Simulation summary

According to transition-state theory on rev-vdW-DF2//r²SCAN+rVV10 (no better than guessing on published processes), the initial uptake of tetrakis(tert-butoxo)hafnium with no inhibitor on bare Cu(111) compared with bare amorphous HfO₂ (10 Pa precursor partial pressure) (remark: this method missed its lab check on sticking probabilities; first steps on ideal surfaces, not a film's selectivity; one patch of a glass that a learned potential made; the limits are for a further step that takes 1 s or no time; this approach missed its lab check on selectivity; uptake on bare HfO2 may be too high) has a lower limit of log10 of the uptake rate on Cu(111) over that on bare HfO2 (250 °C) of -7.8, a lower limit of log10 of the uptake rate on Cu(111) over that on bare HfO2 (350 °C) of -9.7, a upper limit of log10 of the uptake rate on Cu(111) over that on bare HfO2 (250 °C) of -4.9 and a upper limit of log10 of the uptake rate on Cu(111) over that on bare HfO2 (350 °C) of -5.4.